Within r2SCAN meta-GGA, a (301) slab of Nb-Pt compound Nb₂Pt (P4₂/mnm) is found to have a work function Φ of 3.86 eV.
Within HSEsol, cesium rubidium palladium iodide (Cs₇RbPd₄I₂₄) (Fmm2) is found to have a mass density of 5.18 g cm⁻³ and an energy above the convex hull of competing phases of 5 meV/atom.